Simulation summary

The reaction N-H* + Ru(PhEt)(Et-chd) → N-Ru(PhEt)(Et-chd·H)* (Ru(PhEt)(Et-chd) = (1-ethyl-1,4-cyclohexadiene)(ethylbenzene)ruthenium) on AlN(0001), with NH2 on three in four of the top Al atoms and NH3 on the rest (1.00 nm² cell) was studied in r2SCAN+rVV10 (remark: includes a surface proton's move; the polar slab has an unscreened field), where its length of the new H-C bond in the product equals 1.19 Å and its length of the new Ru-N bond in the product equals 2.33 Å. The reaction O-H* + Mo(cht)(CO)3 → O-Mo(CO)3(cht·H)* (Mo(cht)(CO)3 = tricarbonyl(cycloheptatriene)molybdenum) on a-TiO₂ with a surface OH coverage of 4.1 per nm² (1.46 nm² cell) was studied in r2SCAN+rVV10 (remark: one patch of a glass that a learned potential made), where its length of the new H-C bond in the product equals 1.09 Å and its length of the new Mo-O bond in the product equals 2.10 Å. The reaction O-H* + Ru(PhEt)(Et-chd) → O-Ru(Et-chd)(PhEt·H)* (Ru(PhEt)(Et-chd) = (1-ethyl-1,4-cyclohexadiene)(ethylbenzene)ruthenium) on Cu₂O(100) with 5.6 bridging OH/nm² (model of native copper oxide) (1.43 nm² cell) was studied in r2SCAN+rVV10, where its length of the new H-C bond in the product equals 1.10 Å and its length of the new Ru-O bond in the product equals 2.17 Å. The reaction O-H* + Ru(dmbd)(CO)3 → O-Ru(CO)3(dmbd·H)* (Ru(dmbd)(CO)3 = tricarbonyl(2,3-dimethylbutadiene)ruthenium) on model SiOCH: methylated a-SiO₂, 2.8 Si-CH₃ nm⁻², 1.4 OH nm⁻² (1.45 nm² cell) was studied in r2SCAN+rVV10 (remark: one patch of a glass that a learned potential made; the slab may have a lower form), where its length of the new H-C bond in the product equals 1.08 Å and its length of the new Ru-O bond in the product equals 2.06 Å.